First-principles data

formula, case, method, remark, result
amorphous indium-gallium oxide (3:1 In:Ga), "In atom (bonded to 5 O; 3.63 Å from the defect) at an O vacancy holding two H (charge 0; as two H on metals; the missing O was bonded to 3 In; nearest metals In at 1.9 Å, In at 2.1 Å, In at 2.1 Å, In at 3.7 Å and In at 3.7 Å)", LAK on r²SCAN geometries, "such values missed their lab check, which had only other elements; a learned potential made the glass", ¹¹⁵In C_Q -277 MHz
bare amorphous InGaZnO4 substrate, "C atom (in CH3AlCl; bonded to 3 H and Al) of reacted AlMe2Cl (split into CH3AlCl (on O) and CH3 (on O)), adsorbate coverage of 0.86 per nm²", HSE06 ΔSCF on r²SCAN+rVV10 geometries, "not checked against measurements; one small patch, and a learned potential made the glass; other products may be lower", C 1s XPS chemical shift vs. gas-phase Al(CH3)2Cl (its C bonded to 3 H and Al) -0.47 eV
an O vacancy with added Cl near the interface of amorphous HfO2 on amorphous In2O3, 1.3 Å into the amorphous In2O3 from interface 1, DFT-HSE06, one site in one model; shallow levels aren't counted, stable defect charge from VBM to CBM of amorphous In2O3 1 e
interstitial H in a non-crystalline In-Ga-Zn mixed oxide (In:Ga:Zn = 2:1:1 by moles of metal), "171-atom supercell, sample 1", HISS + transition-state theory with r²SCAN prefactors, "a learned potential made the glass; the activation energy is too high, to judge by measurements", log10 of the defect diffusion coefficient in cm²/s for charge state +1 at 100 °C -17.8; log10 of the defect diffusion coefficient in cm²/s for charge state +1 at 200 °C -14.2; log10 of the defect diffusion coefficient in cm²/s for charge state +1 at 300 °C -11.8; log10 of the defect diffusion coefficient in cm²/s for charge state +1 at 400 °C -10.2